Calculated properties

At the HSE06 level, Hg incorporated on the Mg sublattice in rock-salt MgO (charge +2, spin 1, about Oh symmetry, nucleus: Hg with 6 O at 2.15 to 2.16 Å, part of the defect and with the most spin) (remark: the isotropic part lacks core polarization) shows a Hg-199 hyperfine principal value with the smallest modulus of -1660 MHz, an intermediate-magnitude principal value of the ¹⁹⁹Hg hyperfine tensor of -1660 MHz and a largest-magnitude principal value of the ¹⁹⁹Hg hyperfine tensor of -1660 MHz.
At the HSE06 level, Hg incorporated on the Si sublattice in β-Si$_{3}$N$_{4}$ (charge 0, spin 1, about Cs symmetry, nucleus: Hg with 4 N at 2.04 to 2.16 Å, part of the defect, 2.16 Å from the atom with the most spin) (remark: the isotropic part lacks core polarization) shows a Hg-199 hyperfine principal value with the smallest modulus of -428 MHz, an intermediate-magnitude principal value of the ¹⁹⁹Hg hyperfine tensor of -549 MHz and a largest-magnitude principal value of the ¹⁹⁹Hg hyperfine tensor of -587 MHz.